Simulation summary

Calculations on a neutral selenium antisite on the sulfur site in Pb$_2$SSe (P4/nmm) (32-atom supercell) with DFT (r2SCAN) yield an average nearest-neighbor outward relaxation at the defect site of 0.047 Å and a maximum host-atom displacement Δr$_{max}$ of 0.068 Å.
Calculations on a neutral Pt vacancy (next to 9 Pt and 3 Ru) in Ru3RhPt2 (P3m1) (54-atom cell) with DFT (r2SCAN) yield an average nearest-neighbor outward relaxation at the defect site of -0.060 Å and a maximum host-atom displacement Δr$_{max}$ of 0.078 Å.
Calculations on a neutral missing silver atom (site 1 of 3) in MgPd$_6$Ag$_5$ (C2/m) (36-atom supercell) with DFT (r2SCAN) yield an average nearest-neighbor outward relaxation at the defect site of -0.037 Å and a maximum host-atom displacement Δr$_{max}$ of 0.057 Å.
Calculations on a neutral missing tantalum atom (site 2 of 2) in ZrTa$_3$C$_4$ (I4/mmm) (32-atom supercell) with DFT (r2SCAN) yield an average nearest-neighbor outward relaxation at the defect site of 0.085 Å and a maximum host-atom displacement Δr$_{max}$ of 0.122 Å.
With DFT (r2SCAN), we obtain for a neutral aluminum antisite on the arsenic site (site 4 of 4) in GaAl$_3$As$_4$ (P3m1) (32-atom supercell) an average nearest-neighbor outward relaxation at the defect site of 0.101 Å and a maximum host-atom displacement Δr$_{max}$ of 0.137 Å.
Calculations on a neutral Gd vacancy in GdBiO3 (Cm) (30-atom cell) with DFT (PBEsol) yield an average nearest-neighbor outward relaxation at the defect site of 0.431 Å and a maximum host-atom displacement Δr$_{max}$ of 1.549 Å.
Calculations on a neutral lanthanum antisite on the aluminum site (site 2 of 2) in LaBiAl$_2$O$_6$ (R3) (40-atom supercell) with hybrid DFT (HSE06) yield an average nearest-neighbor outward relaxation at the defect site of 0.273 Å and a maximum host-atom displacement Δr$_{max}$ of 0.472 Å.
Calculations on a neutral Si-on-C antisite (next to 1 Mo and 5 Ti) in Ti6Mo2SiC3 (C2) (24-atom cell) with DFT (r2SCAN) yield an average nearest-neighbor outward relaxation at the defect site of 0.269 Å and a maximum host-atom displacement Δr$_{max}$ of 0.496 Å.
Calculations on a neutral Al vacancy (next to 3 Al, 12 Co and 1 Nb) in TaNbCo8Al2 (P3m1) (36-atom cell) with DFT (r2SCAN) yield an average nearest-neighbor outward relaxation at the defect site of -0.026 Å and a maximum host-atom displacement Δr$_{max}$ of 0.221 Å.
With DFT (r2SCAN), we obtain for a neutral Ti-on-Mo antisite (8-fold site) in TiMo (Pmmn) (32-atom cell) an average nearest-neighbor outward relaxation at the defect site of 0.043 Å and a maximum host-atom displacement Δr$_{max}$ of 0.053 Å.
With DFT (r2SCAN), we obtain for a neutral missing sulfur atom in NaBaAgSnS$_4$ (I-4) (32-atom supercell) an average nearest-neighbor outward relaxation at the defect site of -0.160 Å and a maximum host-atom displacement Δr$_{max}$ of 0.474 Å.
With DFT (r2SCAN), we obtain for a neutral silver antisite on the chromium site in Ag$_2$NiCr$_2$Se$_6$ (C2/m) (33-atom supercell) an average nearest-neighbor outward relaxation at the defect site of 0.123 Å and a maximum host-atom displacement Δr$_{max}$ of 0.226 Å.
Calculations on a neutral palladium-on-nickel antisite in IrPdNi2Si2 (P4mm, No. 99) (24-atom supercell) with DFT (r2SCAN) yield an average nearest-neighbor outward relaxation at the defect site of 0.056 Å and a maximum host-atom displacement Δr$_{max}$ of 0.072 Å.
With DFT (r2SCAN), we obtain for a neutral titanium antisite on the germanium site (next to 2 Ge and 8 Mo) in Ti$_2$Mo$_8$Ge$_3$Si$_3$ (P1) (32-atom supercell) an average nearest-neighbor outward relaxation at the defect site of 0.011 Å and a maximum host-atom displacement Δr$_{max}$ of 0.058 Å.
Calculations on a neutral missing silicon atom (4-fold site) in YIrPtSi$_2$ (P4/nmm) (40-atom supercell) with DFT (r2SCAN) yield an average nearest-neighbor outward relaxation at the defect site of 0.029 Å and a maximum host-atom displacement Δr$_{max}$ of 0.057 Å.
Calculations on a neutral missing scandium atom in Sc$_2$CoNiGa$_{10}$ (P4/mmm) (28-atom supercell) with DFT (r2SCAN) yield an average nearest-neighbor outward relaxation at the defect site of -0.065 Å and a maximum host-atom displacement Δr$_{max}$ of 0.128 Å.
Calculations on a neutral sulfur antisite on the titanium site (next to 6 S) in Ti$_2$Pt$_3$S$_5$Se$_5$ (P3m1) (45-atom supercell) with r²SCAN+D3(BJ) yield an average nearest-neighbor outward relaxation at the defect site of 0.037 Å and a maximum host-atom displacement Δr$_{max}$ of 0.250 Å.
Calculations on a neutral Au-on-K antisite in RbKAuSb (P21/m) (32-atom cell) with DFT (r2SCAN) yield an average nearest-neighbor outward relaxation at the defect site of -0.085 Å and a maximum host-atom displacement Δr$_{max}$ of 0.970 Å.
With DFT (r2SCAN), we obtain for a neutral Ni vacancy in Ni2CuSn (P4/mmm) (32-atom cell) an average nearest-neighbor outward relaxation at the defect site of -0.003 Å and a maximum host-atom displacement Δr$_{max}$ of 0.078 Å.
Calculations on a neutral missing tellurium atom in MgZn$_2$Se$_2$Te (P2$_1$) (24-atom supercell) with DFT (r2SCAN) yield an average nearest-neighbor outward relaxation at the defect site of -0.086 Å and a maximum host-atom displacement Δr$_{max}$ of 1.175 Å.
With r²SCAN+rVV10, we obtain for a neutral missing selenium atom (next to 1 Sn and 2 Ti) in TiSn$_2$PtSe$_8$ (P2/m) (24-atom supercell) an average nearest-neighbor outward relaxation at the defect site of 0.179 Å and a maximum host-atom displacement Δr$_{max}$ of 0.435 Å.
Calculations on a neutral hafnium antisite on the aluminum site (site 3 of 4) in ScHf$_2$Al$_9$ (P4/mmm) (24-atom supercell) with DFT (r2SCAN) yield an average nearest-neighbor outward relaxation at the defect site of 0.011 Å and a maximum host-atom displacement Δr$_{max}$ of 0.044 Å.
Calculations on a neutral missing bismuth atom (8-fold site) in Ba$_2$Ca$_4$Bi$_3$F$_2$ (I4/mmm) (33-atom supercell) with DFT (r2SCAN) yield an average nearest-neighbor outward relaxation at the defect site of -0.077 Å and a maximum host-atom displacement Δr$_{max}$ of 0.131 Å.
Calculations on a neutral missing iridium atom (site 1 of 2) in Ti$_2$MnIr$_2$NiAl$_2$ (P-4m2) (32-atom supercell) with DFT (PBEsol) yield an average nearest-neighbor outward relaxation at the defect site of -0.111 Å and a maximum host-atom displacement Δr$_{max}$ of 0.164 Å.
With DFT (r2SCAN), we obtain for a neutral missing bismuth atom (next to 3 Au and 3 Cu) in AuCu$_3$Sn$_2$Bi$_2$ (P3m1) (32-atom supercell) an average nearest-neighbor outward relaxation at the defect site of -0.013 Å and a maximum host-atom displacement Δr$_{max}$ of 0.097 Å.
Calculations on a neutral missing hydrogen atom in H$_2$Ti$_6$O$_{13}$ (C2/m) (42-atom supercell) with hybrid DFT (HSE06) yield an average nearest-neighbor outward relaxation at the defect site of 0.162 Å and a maximum host-atom displacement Δr$_{max}$ of 0.234 Å.
With DFT (r2SCAN), we obtain for a neutral missing rhodium atom in Nb$_2$RhAu$_2$ (Immm) (35-atom supercell) an average nearest-neighbor outward relaxation at the defect site of -0.010 Å and a maximum host-atom displacement Δr$_{max}$ of 0.073 Å.
With DFT (r2SCAN), we obtain for the neutral bromine vacancy (site 1 of 2) in Cs2AsBr5 (I4mm, No. 107) (32-atom supercell) an average nearest-neighbor outward relaxation at the defect site of 0.008 Å and a maximum host-atom displacement Δr$_{max}$ of 0.094 Å.
Calculations on a neutral gold antisite on the lanthanum site in LaAuS$_2$ (Pmma) (32-atom supercell) with DFT (r2SCAN) yield an average nearest-neighbor outward relaxation at the defect site of -0.060 Å and a maximum host-atom displacement Δr$_{max}$ of 0.469 Å.
With DFT (r2SCAN), we obtain for a neutral missing sulfur atom in Hf$_6$NS (P-31c) (32-atom supercell) an average nearest-neighbor outward relaxation at the defect site of -0.139 Å and a maximum host-atom displacement Δr$_{max}$ of 0.184 Å.
Calculations on a neutral Zr vacancy (site 1 of 2) in Hf2Zr2NbS10 (P3m1) (45-atom cell) with r²SCAN+D3(BJ) yield an average nearest-neighbor outward relaxation at the defect site of -0.344 Å and a maximum host-atom displacement Δr$_{max}$ of 2.117 Å.
With DFT (r2SCAN), we obtain for a neutral missing oxygen atom in KBa$_2$O$_6$I (R-3) (30-atom supercell) an average nearest-neighbor outward relaxation at the defect site of -0.179 Å and a maximum host-atom displacement Δr$_{max}$ of 0.347 Å.